formula & space group & case & method & average Mössbauer isomer shift (IS) referenced to CaSnO$_3$ or SnO$_2$ [mm/s] \\
\hline
copper tin arsenide CuSn$_3$As$_4$ & #31 & Sn-119 Moessbauer spectrometry & r2SCAN+rVV10 & 2.11 \\
intermetallic La$_3$Cu$_2$Sn$_4$ & #12 & Sn-119 Moessbauer spectrometry & r2SCAN meta-GGA & 1.89 \\